* interstitial chlorine near the interface between amorphous Al2O3 and the underlying amorphous InGaZnO4, a-InGaZnO4, distance to interface 1 = 0.9 Å, q = +1: bonds to 1 Ga + 1 Zn, q = -1: bonds to 1 Ga + 1 Zn: r²SCAN (remark: one site in one model; shallow levels aren't counted; includes a wider rearrangement of the stack; the defect moves or rebonds away from this site) stable charge with the Fermi level at the VBM of amorphous InGaZnO4 1 e, stable charge with the Fermi level at the CBM of amorphous InGaZnO4 -1 e